DFT-r2SCAN gives a threefold-coordinated Ge atom with one dangling bond and three O neighbours, near the interface between GeO₂ and Ge(110) (2.0 Å into the amorphous GeO2 from interface 2, total charge 0, reaction: Ge• + H2 → Ge-H + H) (remark: one path at one site in one model; an end point may not be fully relaxed; not checked against measurements) an initial-state energy relative to the isolated neutral dangling bond and gas-phase H₂ of -0.04 eV, a TS energy referenced to the separated reactants, neutral dangling bond and gas-phase H₂ of 1.19 eV and a reaction energy from isolated reactants to isolated products of 1.26 eV.